stannite-type Cu₂ZnGeSe₄, Ir-on-Ge substitution (IrGe), 1 in every 4 substituted by BLYP (remark: doubtful: it includes the strain energy of another functional's geometry) → ΔE_sub 1.67 eV
Pb₈S₃Se₄Te (P4/mmm, no. 123), Br-on-Se substitution (BrSe) (site 2 of 2), 1 in every 8 substituted by LAK (remark: doubtful: it includes the strain energy of another functional's geometry) → ΔE_sub 0.14 eV
antiperovskite Sr3SnO (Pm-3m), Te substituting for Sn, 1 in 8 by TM (remark: doubtful: it includes the strain energy of another functional's geometry) → ΔE_sub -0.41 eV
Mg₃Ga₂SnO₈ (Cm, no. 8), Al-on-Mg substitution (AlMg) (site 1 of 3), 1 in every 6 substituted by HSE (remark: doubtful: it includes the strain energy of another functional's geometry) → ΔE_sub 0.05 eV